Computed values

Crystal, Symmetry, Functional, Computed min. direct gap [eV], expt.
rhombohedral BaTiO3, R3m, r2SCAN0, 5.526, "BaTiO3 (tetragonal, P4mm): smallest direct gap = 3.05 eV (single crystal, 298 K, from k^2 extrapolation, optical absorption edge)"